First-principles data

cubic GaP(110) on top of hexagonal BN(0001)
functional: r2SCAN+rVV10
interface separation energy: 0.257 J/m²
minimum distance across the interface d_min: 3.43 Å
interfacial dipole energy: 0.196 eV

cubic ZnAl2O4(110) on top of cubic Cu3NbSe4(110)
functional: r2SCAN+rVV10
interface separation energy: 1.18 J/m²
minimum distance across the interface d_min: 2.05 Å
interfacial dipole energy: 0.322 eV